Computed values

CuInP$_{2}$Se$_{6}$ (monolayer, CuInP$_{2}$S$_{6}$-type), strain: -4% biaxial, structure: nonpolar, lattice: as in the polar phase; r2SCAN+rVV10 (remark: not checked against measurements; it has no polar well); ΔE relative to the polar state -0.1 meV per 10-atom cell